Computed values

r²SCAN+rVV10 predicts that an N atom (bonded to 3 C and In) of gaseous (3-dimethylaminopropyl)dimethylindium (InMe2(dmp)) (isolated molecule) has a min. N-C bond distance of 1.46 angstrom, a largest bond length d(N–C) of 1.48 angstrom and an internuclear distance of the nitrogen-indium bond of 2.41 angstrom. HSE06 gives Ta at an interstitial site in m-HfO2 (μ_tot(q = -2) = 1 μB, μ_tot(q = -3) = 0 μB) (remark: one charge is never the lowest (negative U); such values missed their lab check) a Franck–Condon relaxation energy in charge state -2 after a vertical transition from charge state -3 of 0.70 eV, a Huang–Rhys factor in charge state -2, starting from the geometry of charge state -3 of 30, a ħΩ (charge -2, -2/-3 configuration coordinate) of 16 meV, a Franck–Condon relaxation energy in charge state -3 after a vertical transition from charge state -2 of 0.90 eV, a Huang–Rhys factor in charge state -3, starting from the geometry of charge state -2 of 41 and a ħΩ (charge -3, -2/-3 configuration coordinate) of 16 meV. transition-state theory on rev-vdW-DF2//r²SCAN+rVV10 predicts that B2H6 adsorbed on bare Si0.5Ge0.5(100), with buckled dimers (p(2×2)) (1.22 nm² cell) (remark: not checked against measurements; one random arrangement of the alloy) has an Arrhenius activation energy of molecular desorption at 250 °C of 0.27 eV, a common logarithm of k_des in s⁻¹ for the molecularly adsorbed species leaving intact at 150 °C of 12.1 and a common logarithm of k_des in s⁻¹ for the molecularly adsorbed species leaving intact at 250 °C of 12.7. HSE06 predicts that the O-site F dopant in low-density a-InGaZnO4 (5.24 g/cc) (O site, originally CN = 3 with r(O–Zn) = 1.86, 1.89 Å and r(O–In) = 2.05 Å) (remark: a learned potential made the glass; not checked against measurements; one site in one model) has an O vacancy filling energy relative to ½F2 (q = 0 empty, q = +1 filled, EF at the CBM, negative if exothermic) of -4.12 eV and an O vacancy filling energy relative to ½F2 (q = +2 empty, q = +1 filled, EF at the CBM, negative if exothermic) of -4.65 eV. DD-RSH-CAM gives La on Mg's site in rutile MgF2 [P42/mnm] (remark: this charge state isn't settled) a d_min(La–F), q = +1 of 2.25 angstrom, a displacement of La from the lattice site in charge state +1 of 0.28 angstrom, a d_min(La–F), q = 0 of 2.30 angstrom, a displacement of La from the lattice site in charge state 0 of 0.01 angstrom, a d_min(La–F), q = -1 of 2.26 angstrom and a displacement of La from the lattice site in charge state -1 of 0.34 angstrom. HSE06 predicts that Ag at an interstitial site in 3C-SiC [No. 216] (ground-state configuration along the migration path) (remark: a rival form or path lies close; not checked against measurements) has a relaxation volume in charge state +1 with the Fermi level at the valence band maximum of 19.4 Å^3 and a charge-state +1 relaxation volume, Fermi level pinned to the conduction band edge of 19.0 Å^3. PBE0-D3(BJ) gives the gas-phase reaction Mg(iPr)Cl → MgCl + iPr (remark: not checked against measurements) a bond dissociation enthalpy at 298 K of 195.6 kJ mol⁻¹ and a reaction entropy ΔSr (298 K, 1 bar) of 161 J/(mol K). CCSD(T)//ωB97X-D3(BJ) gives dissociative electron ionisation of an isolated CoI3 molecule giving neutral CoI2, I⁺ and 2 outgoing electrons (remark: not checked against measurements; a large triples correction; includes a large, rough spin-orbit shift) a 0 K thermochemical threshold energy of 11.18 eV. r²SCAN+rVV10 with PBEsol's Born charges and ε∞ gives the 16-formula-unit anatase TiO2 cell containing 2 Gd_Ti and 1 oxygen vacancy (V_O) (lowest in energy of the arrangements tried, relaxed to σij = 0, P1 space group, ideal anatase frame with a ≤ b, one domain, fixed-strain response at 0 K) (remark: this method missed its lab check; the anatase cell is probably only metastable; the cell is polar, so this may be a frozen ferroelectric's response) a smallest eigenvalue of the static dielectric tensor of 20.9, a middle eigenvalue of ε_static of 36.1 and a maximum static dielectric eigenvalue ε_max of 49.2. r²SCAN+rVV10 predicts that perovskite SrTiO3 with 5 Zr for Ti in 8 formula units (one quasi-random cell, stress-free, space group P1, pseudocubic axes a ≤ b ≤ c) (remark: not checked against measurements; omits the quantum motion that keeps real SrTiO3 non-polar; includes local shifts around the defects) has an average Ti polar off-centering along a of 0.087 angstrom, an average polar displacement of Ti along b of 0.084 angstrom and a site-averaged Ti polar displacement δc of 0.006 angstrom. r2SCAN gives AlAs [No. 216] (under uniaxial tension along [111], all other stress components relaxed) an Al-As bond length (most elongated bond of this type) under a tensile strain of 12.5% of 2.709 angstrom, an Al-As bond length (most elongated bond of this type) under a tensile strain of 15% of 2.787 angstrom, an Al-As bond length (most elongated bond of this type) under a tensile strain of 17.5% of 2.881 angstrom, an Al-As bond length (most elongated bond of this type) under a tensile strain of 18.8% of 2.932 angstrom and an Al-As bond length (most elongated bond of this type) under a tensile strain of 20% of 2.987 angstrom. detailed balance with unit sticking on RPBE//rev-vdW-DF2 gives NiCl2 on Al/Ni-terminated NiAl(110) (remark: the same calculation in rev-vdW-DF2 missed its lab check on binding energies) a lg(k_des/s⁻¹) at T = 200 °C of -4.0, a lg(k_des/s⁻¹) at T = 300 °C of -0.4 and a lg(k_des/s⁻¹) at T = 400 °C of 2.1. r2SCAN gives substitutional Sc on the Zn site at the (111) intrinsic stacking fault in ZnSe [No. 216] (in the q = +1 charge state) a Bader charge on Sc at the site closest to the fault plane of 1.79 e, a nearest-neighbour distance of Sc at the site closest to the fault plane of 2.565 angstrom, a scandium Bader net charge away from the fault (bulk-like site) of 1.78 e and a nearest-neighbor distance of Sc far from the fault of 2.564 angstrom. r²SCAN + harmonic transition-state theory gives an O vacancy near the interface of amorphous Al2O3 on β-Ga2O3(-201) (6.0 Å into the β-Ga2O3 from interface 1, total charge 0, reaction: the O vacancy + H2 → 2 H on its cations) (remark: one path at one site in one model; only H's modes are counted, with one too many at the saddle; no tunnelling; not checked against measurements) a deuterium kinetic isotope effect (kH/kD) for the backward reaction at 125 °C of 0.8 and a deuterium kinetic isotope effect (kH/kD) for the backward reaction at 400 °C of 0.8. rev-vdW-DF2 predicts that the bond scission of adsorbed CCH2CH2C that gives CCH2CHC* and H* on iridium (111) (remark: this method missed its lab check) has an energy barrier for the surface reaction from the adsorbed initial state of 0.99 eV. HSE06 on r²SCAN+rVV10 geometries gives t-ZrO2 (space group P42/nmc) co-doped with 12.5% La and 6.25% Ge on cation sites plus 3.12% compensating V_O per O site (cell and ions relaxed to zero stress, single Zr26La4Ge2O62 SQS cell) (remark: the same calculation in r2SCAN+rVV10 missed its lab check; the polar phase is strongly distorted; a more distorted form of the stress-free polar phase is lower; the tetragonal cell is distorted, and is tetragonal only on average) a ΔE relative to the polar Pca2_1 phase of -52.2 meV per formula unit. LAK predicts that Cl on O's site in a stack of amorphous HfO2 between Pt(111) electrodes (site coordinated to 2 Hf and 1 Pt, 2.1 Å from the electrode's surface plane at interface 1, 9.9×10¹³ cm⁻²) (remark: one site in one model; includes another atom's leaving its site; run without spin) has a number of electrons donated to the metal gate by the defect, Bader partitioning of 0.43 and a Bader effective charge of the Cl atom (negative = electrons gained) of -0.60 e. HSE06 on r²SCAN geometries gives a Zn atom (bonded to 6 O at 1.99 to 2.37 Å) in amorphous In-Ga-Zn oxide (In:Ga:Zn = 2:2:1) (defect-free, quenched sample 3) (remark: such values missed their lab check; a learned potential made the glass) a nuclear quadrupole coupling constant C_Q of ⁶⁷Zn of 19.1 MHz. r²SCAN-D4//ωB97X-D3(BJ) predicts that the gas-phase dissociative electron attachment e⁻ + Zr(NH2) → Zr + NH2⁻ (remark: not checked against measurements; a ground state's spin is unsure; an atom's spin-orbit lowering may be too small) has a 0 K thermochemical threshold energy of 3.41 eV. transition-state theory on optB88-vdW//r²SCAN+rVV10 gives the reaction Mo(CO)6 → Mo(CO)5* + CO at a full inhibitor layer of methanethiol (bound by MeSH + OH* → CH3S* + H2O; 4.5 per nm²), less one molecule per cell, on amorphous Al2O3 with 7.2 OH per nm² (1.11 nm² cell, gas at 10 Pa) (remark: not checked against measurements; from a constrained structure, not a true saddle; one patch of a glass that a learned potential made; the slab has a lower form; with estimated vibrations) a log10 of the net rate per site in s⁻¹ at 150 °C, ignoring competing reactions of -19.6, a log10 of the net rate per site in s⁻¹ at 250 °C, ignoring competing reactions of -15.9 and a log10 of the net rate per site in s⁻¹ at 350 °C, ignoring competing reactions of -13.4. rev-vdW-DF2 gives the elementary step Mo(NH2)Cl4* → MoCl4* + NH2* on the Mo/N termination of β-Mo2N(001) a Mo-N separation at the saddle point for the dissociating bond of 2.53 angstrom, a transition-state imaginary-mode wavenumber with immobile slab atoms, sign dropped of 201 cm⁻¹, a Q_ads^TS (Bader, net) of -1.43 e and a ZPE correction to the forward barrier of -0.03 eV. r2SCAN gives wurtzite GaN with Ca on 25% of the cation sites and Hf on 25% of the cation sites (stress-free, one quasi-random Ga24Ca12Hf12N48 cell, uniform polarization reversal through the layered hexagonal structure) (remark: the same calculation in r2SCAN+rVV10 missed its lab check; real films switch at far lower fields) an Ec (intrinsic, max. path slope, forward) of 13.3 MV/cm and an intrinsic Ec from the steepest slope of the path (backward) of 13.5 MV/cm. r2SCAN gives an O atom (of a hydroxyl; neighbours Zn at 2.05 Å (which has 4 O), In at 2.21 Å (6 O), Zn at 2.30 Å (5 O); H at 0.996 Å; 1.0 Å from the defect) at interstitial H (charge +1; as a hydroxyl; nearest metals Zn at 2.4 Å, In at 2.7 Å, In at 2.7 Å, Zn at 2.8 Å and In at 2.9 Å) in amorphous indium-zinc oxide (2:1 In:Zn) (remark: such values missed their lab check; a learned potential made the glass; includes a lasting rearrangement of the glass) a ¹⁷O C_Q of -4.35 MHz and a quadrupolar asymmetry of 0.54. rev-vdW-DF2 predicts that gaseous Au(C9H18N2)(hmds) (C9H18N2 has SMILES CC(C)N1[C-]=[N+](C(C)C)CC1) (from the crystal with space group C2/c, 2 formula units per primitive cell) has a dipole moment of 8.86 D, an average gold–carbon bond length of 1.983 angstrom and an average gold–nitrogen bond length of 2.023 angstrom.